Simulation summary

When an Ir dopant on a Hf site in monoclinic hafnium oxide (total magnetization (μB): 0 for q = +1, 1 for q = 0) is calculated with HISS (remark: the spin is unsure), the mass-weighted structural difference ΔQ = (Σ mi ΔR_i²)^½ between charge states +1 and 0 is 4.16 amu^½ Å and the maximum displacement of any atom between the q = +1 and q = 0 geometries is 0.44 Å.